Computed values

HSE run on m-hafnium oxide, C–W defect pair (CO–WHf), charge -1, spin 1/2, on the O site with 4 Hf at a mean 2.20 Å, about C1 symmetry, nucleus: Hf with 6 O at 2.04 to 2.27 Å and 1 C at 2.26 Å, 3.24 Å from the atom with the most spin (remark: hardly checked against measurements for such a metal; the isotropic part lacks core polarization) finished: isotropic component of the ¹⁷⁷Hf hyperfine tensor = -13.8 MHz, axial part (A∥ − A_iso)/2 of the ¹⁷⁷Hf hyperfine tensor = -1.11 MHz